rhombohedral lanthanum yttrium scandium selenide (LaY2ScSe6) (R3); r²SCAN+rVV10; EFG V_zz (La): 4.06 ×10²¹ V/m²; La quadrupolar asymmetry parameter η_Q: 0.00; magnitude of the La quadrupole coupling constant: 20.2 MHz; maximum lanthanum nuclear quadrupole resonance (NQR) frequency: 4.33 MHz; EFG V_zz (Sc): -0.24 ×10²¹ V/m²; Sc quadrupolar asymmetry parameter η_Q: 0.00